Simulation summary

[r²SCAN on r²SCAN+rVV10 geometries] bare Ir(111), surface Ir atom (bonded to H and 9 Ir, and to Si of the adsorbate; 0.2 Å above the adsorbate-free surface's top heavy atom; one of 3 alike) beside reacted SiH3(NMe2) (split into C2H6NSi (on Ir) and 3 × H (on Ir)), coverage 0.98 per nm² (remark: other products may be lower): Bader charge of Ir (ground state) = -0.43 e, Bader charge of Ir (with the core hole, counting its charge) = -0.54 e, range of the initial-state Ir 4f7/2 shifts over the like atoms (highest less lowest) = 0.23 eV